DFT results

Formula  Case  Theory  Remark  min. O-Al bond distance [angstrom]  Length of the longest oxygen–aluminum bond [angstrom]  Oxygen–aluminum bond distance to the adsorbate [angstrom]
bare α-Al2O3(0001)  surface O atom (bonded to 3 Al, and to Al of the adsorbate; 0.1 Å below the adsorbate-free surface's top heavy atom; one of 3 alike) beside intact adsorbed Al(NMe2)3, coverage 0.73 per nm²  r2SCAN+rVV10  partly dissociated, with a bond stretched by over 18%  1.80  2.00  1.97